Calculated properties

compound, case, theory, remark, result
diamond cubic Si, "indium-carbon pair (In_Si–C_i), charge -1, Cs symmetry, local vibrational mode: the 2nd highest of 3", HSE06 at r2SCAN's lattice, -, "harmonic vibrational frequency (64-site supercell, single k-point) 836 cm-1"
low quartz (SiO2), "carbon-lithium pair (C_Si–Li_i), charge -1, C1 symmetry, local vibrational mode: the 3rd highest of 3, in a phonon gap", PBEsol at r2SCAN's lattice, "its lab check passed, but had no case like this", harmonic vibrational frequency 944 cm-1